First-principles data

Formula, Symmetry, Case, Theory, Remark, Result
brookite TiO2 with 2 Ca for Ti and 2 O vacancies in 8 formula units, -, "stress-free P1 structure, lowest-energy arrangement identified", HSE06 on r2SCAN+rVV10 geometries, not checked against measurements; the brookite cell is probably only metastable; the brookite cell is partly reconstructed; the brookite cell's phonons weren't tested, computed E_gap 4.67 eV
bare Ru(0001) surface, -, "one impact of a neutral 25 eV Kr atom, normally incident, aimed 0.77 Å from a top-layer Ru atom and 1.30 Å from one 2.0 Å deep, substrate temperature 0 K, depths relative to the highest substrate atom, negative above it", r2SCAN molecular dynamics, "one trajectory, not a mean", potential energy change at 53.8 fs 9.91 eV; potential energy change at 78 fs 10.00 eV; potential energy change at 97.4 fs 12.70 eV; potential energy change at 117.1 fs 14.25 eV; potential energy change at 155.4 fs 13.41 eV; potential energy change at 174.5 fs 12.34 eV
wurtzite GaN, P63mc, "Fe on Ga's site next to P on N's site, charge +1, spin 2, about C3v symmetry, nucleus: P with 1 Fe at 2.22 Å and 3 Ga at 2.26 Å, part of the defect, 2.22 Å from the atom with the most spin", DFT-HSE06, may be spin-contaminated; the isotropic part lacks core polarization, ³¹P isotropic hyperfine interaction a_iso 3.70 MHz; axial hyperfine parameter b of phosphorus-31 (with A∥ = a + 2b) -25.7 MHz
"carbon-doped ZrO2, monoclinic P21/c polymorph, 1.56% anion-site substitution, 1.56% of O sites vacant as compensation", -, "Zr32CO62 supercell, cell shape and volume relaxed to zero stress", DFT-PBEsol, not checked against measurements, mean electronic dielectric constant 5.44
a free-standing (111) film of 6 cation layers cut from monoclinic (P21/c) HfO2, -, "bare, doped with 1 Ti for Hf per 49 Å² cell, dopants in the second cation layer", r2SCAN+rVV10, not checked against measurements, "mean Δ bond vector, doped vs undoped, in cation layer 1 from the dopant-side face 0.05 Å; mean Δ bond vector, doped vs undoped, in cation layer 2 from the dopant-side face 0.07 Å; mean Δ bond vector, doped vs undoped, in cation layer 3 from the dopant-side face 0.03 Å; mean Δ bond vector, doped vs undoped, in cation layer 4 from the dopant-side face 0.01 Å; mean Δ bond vector, doped vs undoped, in cation layer 5 from the dopant-side face 0.00 Å; mean Δ bond vector, doped vs undoped, in cation layer 6 from the dopant-side face 0.00 Å"
C on O's site near the interface of amorphous HfO2 on amorphous InGaZn4O7, -, 3.7 Å into the amorphous InGaZn4O7 from interface 1, DFT-r2SCAN, one site in one model; one charge is only metastable; the glass itself may hold the carrier; a nearby site is lower; a lower state of another sort isn't counted; includes a wider rearrangement of the stack; an unsure charge correction; the same calculation in HSE06 missed its lab check, "trap energy ET − EV for the +6/+4 transition, with respect to the a-InGaZn4O7 valence band -0.60 eV"
β-Ga2O3, C2/m, "Pd on Ga's site, on the Ga site with 6 O neighbours at a mean 2.00 Å, net spin 1 μB at charge 0 and 2 μB at charge -1", DFT-HSE06, such energies were too low in their lab check, vertical photoionization energy for electron emission from charge state -1 2.29 eV
diffusion of subsurface N toward the Si-terminated ZrSi2(021) surface, -, "axes c < a < b, the most weakly bound atom of an adsorbed layer of 9.8 N atoms/nm² (6 per cell), with the others left on the surface, from its most stable site up to 2.58 Å deep to that on the surface", r2SCAN+rVV10 on rescaled rev-vdW-DF2 geometries, "not checked against measurements; the layer reconstructs the surface, and other reconstructions may be lower; metastable, as a structure with one of the layer's atoms under the surface lies lower; not the effective barrier, as the route passes a lower minimum that would trap the atom", "energy of the saddle point relative to the starting site, without zero-point energy 0.37 eV"
"Mo5Si3(110), Si-terminated: cyclo[CCHCHCHCH]* → CHCHCHCHC*", -, -, optB88-vdW//rev-vdW-DF2, the same calculation in rev-vdW-DF2 missed its lab check, "intrinsic activation energy of the surface step, from the adsorbed reactant 1.06 eV"
"In-Ga-Zn oxide (amorphous, 1:4:1 metal atomic ratio)", -, "O atom (bonded to 3 Ga; 2.91 Å from the defect) at an O vacancy holding one H (charge +1; as H on metal; the missing O was bonded to 2 Ga and 1 Zn; nearest metals Zn at 1.6 Å, Ga at 1.7 Å, Ga at 3.1 Å, Ga at 3.1 Å and Ga at 3.3 Å)", LAK on r2SCAN geometries, such values missed their lab check; a learned potential made the glass, ¹⁷O NMR quadrupolar coupling parameter C_Q 5.18 MHz
an O vacancy near the interface of nitrided SiO2 on the polar faces of 4H-SiC, -, "2.1 Å into the amorphous SiO2 from interface 1, the Si face, (0001), of 4H-SiC against nitrided SiO2, total charge 0, reaction: Si-Si + H2O → Si-OH + H-Si", r2SCAN+rVV10, one path at one site in one model; not checked against measurements, "EIS relative to neutral site + H2O(g) -0.74 eV; TS energy referenced to the separated reactants, neutral site and gas-phase H2O 0.01 eV; final-state energy on the reaction path, measured from the unreacted neutral site and isolated H2O -2.59 eV"
rupture of the Al–N bond of Al(OH)2(H2O)-NHAl(OH)2(H2O) (a molecular model of AlN) on attack by acetic acid in water, -, "1 M etchant, 3 more waters treated explicitly, bond from the metal to the incoming group forms first", ωB97M-V/C-PCM//B3LYP-D4, "this method missed its lab check; rough, as its top isn't a saddle; the metal has fewer neighbors than in many solids, so may react far more easily than its film; the metal may hold too few waters; ωB97M-V's barriers on metals are below measured ones; forms with a further bridge, which can be much lower, were left out", log10 of the per-bond transition state theory rate in s⁻¹ at 25 °C in 1 M etchant 3.7
cubic scandium sesquioxide, -, "Pt at the Sc position, Wyckoff 24d, CN = 6 (O), d_avg = 2.12 Å", DFT-r2SCAN, the spin is unsure, "local magnetic moment on the Pt atom in charge state 0, within its PAW sphere 0.60 Bohr magnetons"
dissociation of adsorbed MoOCl into adsorbed MoCl and O on Mo/Si-terminated tetragonal MoSi2(110), -, -, r2SCAN+rVV10//rev-vdW-DF2, this method puts whole depositions too far uphill, "reaction energy E_rxn, non-interacting separate adsorbates 0.81 eV"
"AlN(0001) 2×2 (N adatoms, H-covered)", -, "reaction Ga(C2H5)3(g) + H* → Ga(C2H5)2* + C2H6(g) (exchange with a surface group; the molecule's C atom bonds to the surface group's H atom, and the rest of the molecule stays on the surface) at a surface N adatom, in-plane supercell area 1.00 nm²", rev-vdW-DF2//r2SCAN+rVV10, not checked against measurements, "adsorption energy of the reactant before it reacts (negative values mean binding) -1.03 eV; energy of reaction between isolated reactants and isolated products -1.13 eV; product-complex energy relative to the separated reactants (products adsorbed, not yet desorbed) -1.46 eV; E_des of the gaseous product 0.32 eV"
gas-phase dissociation NbF5(OMe2)⁺ (in loosely held pieces) → NbF4(OMe2)⁺ + F, -, -, ωB97M-V//ωB97X-D3(BJ), not checked against measurements, ΔE_diss(0 K) 1.99 eV
"reaction 5 TiCl4(g) + 16 SiH2Cl2(g) -> Ti5Si3(s) + 13 SiCl4(g) + 16 H2(g), per formula unit of Ti5Si3", -, -, RPBE//rev-vdW-DF2, "this method missed its lab check, putting depositions too far uphill", E_elec(products) − E_elec(reactants) 4.33 eV; Gibbs free energy of reaction at 200 °C and 1 bar partial pressure of each gas 1.89 eV; Gibbs free energy of reaction at 300 °C and 1 bar partial pressure of each gas 1.51 eV; Gibbs free energy of reaction at 400 °C and 1 bar partial pressure of each gas 1.09 eV
the reaction AlH3(N(CH3)3)* → AlH3* + N(CH3)3* on Mo(110) precovered with 2.3 acac per nm², -, "1.75 nm² cell, acac: acetylacetonate", optB88-vdW//rev-vdW-DF2, "the same calculation in rev-vdW-DF2 missed its lab check on clean surfaces' barriers; the layer has a lower arrangement that the search missed; only an estimate, as no saddle converged", ETS relative to the gas-phase reactant -1.30 eV
reaction Ni(tmeda)Cl2* → NiCl2* + tmeda* on Al-terminated NiAl(100), -, tmeda: tetramethylethylenediamine, r2SCAN+rVV10//rev-vdW-DF2, "this method puts whole depositions too far uphill; may be bound too weakly, as this method favours another spin", "reaction energy E_rxn, non-interacting separate adsorbates 0.08 eV"
Cu2O(111) (clean surface), -, "etch step *Cu + *OH + HCl(g) → *Cu-Cl + H2O(g) (HCl turning OH into H2O; once the site has reacted with 1 HCl), A_cell = 1.24 nm²", r2SCAN+rVV10, "the surface is metastable, as it has a lower form", highest occupied level of the slab relative to the vacuum level before reaction -5.25 eV; vacuum-referenced lowest unoccupied eigenvalue of the slab prior to the step -4.40 eV
luzonite-type Ga3AlAs4, -, "Sn at the Ga position, alloy with ordered site occupancies", DD-RSH-CAM, a less sure level; may be too deep; this method missed its lab check, donor level (1+/0) above Ev 1.87 eV; donor level (1+/0) below Ec 0.02 eV
hydroxylated monoclinic HfO2(001) surface (7.6 bridging OH/nm²), -, "F atom (bonded to C; F-C 1.34 Å; one of 3 alike) of intact adsorbed hexafluoroacetylacetone (enol), adsorbed at an areal density of 0.95/nm²", r2SCAN+rVV10, "at best metastable, as a reacted form is lower", perpendicular height above the outermost heavy atom of the adsorbate-free substrate 3.8 Å
lone Fe adatom on stepped Au(111) at the B step (triangular microfacet), -, -, transition-state theory on RPBE with r2SCAN+rVV10's prefactor, "the same calculation in r2SCAN+rVV10 missed its lab check on barriers; the prefactor is assumed, and may be tenfold off; only a scale, as the barrier is under 3 kT", per-path rate constant for interlayer exchange down the step at 25 °C 7.7e+11 s⁻¹; per-path rate constant for interlayer exchange down the step at 100 °C 9.9e+11 s⁻¹; per-path rate constant for interlayer exchange down the step at 250 °C 1.3e+12 s⁻¹; per-path rate constant for interlayer exchange down the step at 400 °C 1.6e+12 s⁻¹
gaseous InMe(NMe2), -, name: (dimethylamido)(methyl)indium, binary-encounter-Bethe (BEB) theory on G0W0 levels//ωB97X-D3(BJ), not checked against measurements, total EI cross section (50 eV) 16.4 Å²; total EI cross section (70 eV) 17.2 Å²; total EI cross section (100 eV) 16.6 Å²; total EI cross section (200 eV) 13.3 Å²; total EI cross section (500 eV) 7.88 Å²; total EI cross section (1000 eV) 4.82 Å²
aqueous oxidation of the Si-Si bond of SiF3-SiH2BH3⁻ (a cluster model of boron-doped silicon) by H2O2, -, "3 extra explicit H2O, [etchant] = 1 M, multistep oxidation pathway", LC-ωPBE-D3(BJ)/SMD//B3LYP-D4, this method missed its lab check; the change with temperature is unreliable, log10 of the per-bond transition state theory rate in s⁻¹ at 80 °C in 1 M etchant -4.8
"bare, unpassivated (0001) surface of the α polymorph of Al2O3", -, "C atom (bonded to 2 H, N and C; one of 2 alike) of intact adsorbed HNEt2, adsorbed at an areal density of 0.73/nm²", r2SCAN ΔSCF on r2SCAN+rVV10 geometries, not checked against measurements, "core-level C 1s binding-energy shift (relative to C bonded to 2 H, N and C in gaseous HNEt2) 0.30 eV; initial-state part of the C 1s shift (relative to C bonded to 2 H, N and C in gaseous HNEt2) 1.20 eV; final-state (screening) part of the C 1s shift (relative to C bonded to 2 H, N and C in gaseous HNEt2) -0.90 eV"
"In-Ga-Zn oxide (amorphous, 2:1:2 metal atomic ratio)", -, "O atom (bonded to 3 In and 1 Zn; 3.51 Å from the defect) at an O vacancy holding two H (charge +2; as one H on metal and a hydroxyl; the missing O was bonded to 3 In and 1 Zn; nearest metals Zn at 1.9 Å, In at 2.1 Å, In at 2.2 Å, Ga at 3.7 Å and In at 3.8 Å)", DFT-r2SCAN, such values missed their lab check; a learned potential made the glass, ¹⁷O NMR quadrupolar coupling parameter C_Q -2.47 MHz; EFG tensor asymmetry 0.24
reaction Co(tmeda)Cl2* → Co(CH3N(CH2)CH2CH2N(CH3)CH3)Cl2* + H* on Co/Si-terminated CoSi(100) precovered with 2.6 N(CH3)2 per nm², -, "1.56 nm² cell, tmeda: tetramethylethylenediamine", rev-vdW-DF2, "this method missed its lab check on clean surfaces' barriers; an adsorbed state may be short-lived; the barrier may be far too high, as the path may not begin at the reactant's lowest pose", "intrinsic activation energy of the surface step, from the adsorbed reactant 1.60 eV"
polar o-phase (Pca21) HfO2(001) with NiSi2(110) top and bottom contacts shorted together, -, "8 cation planes thick, fluorite-type NiSi2 strained to fit the film, abrupt single-domain model, polarization counted from cubic fluorite, polarized from bottom to top, with one O moved from the film's outermost layer into the electrode at the top interface, one per 79 Å², neutral cell", r2SCAN+rVV10, not checked against measurements, net electrons gained by the bottom electrode's host atoms from the defect (QTAIM) -0.29; defect-induced Bader electron gain of the top electrode's own atoms -0.12; moved-O Bader charge -1.60 e; d_pen of the moved O past the electrode's first metal plane 2.41 Å
"GaSe, 4 layers, AbbA CaaC BccB CbbC stacking order", -, "bottom-up stacking notation, uppercase anions", rev-vdW-DF2, not checked against measurements; sensitive to the choice of valence shells, Δz between the facing atomic planes of layers 1 and 2 (bottom layer = 1) 3.212 Å; Δz between the facing atomic planes of layers 2 and 3 (bottom layer = 1) 3.209 Å; Δz between the facing atomic planes of layers 3 and 4 (bottom layer = 1) 3.261 Å
orthorhombic Si2CN4 (silicon carbodiimide nitride), Aea2, Sb at the C position, G₀W₀@r2SCAN + r2SCAN relaxation energies, the carriers may be the host's own; a charge may not be stable; the host's gap may be too narrow; not converged with the cell's size; not checked against measurements, double acceptor level (1-/2-) above Ev 5.58 eV
amorphous Ga-Zn oxide (Ga:Zn = 2:1), -, "O atom (bonded to 2 Ga and 3 Zn at 1.93 to 2.30 Å), defect-free, quenched sample 8", DFT-r2SCAN, such values missed their lab check; a learned potential made the glass, ¹⁷O NMR quadrupolar coupling parameter C_Q 1.89 MHz; EFG tensor asymmetry 0.80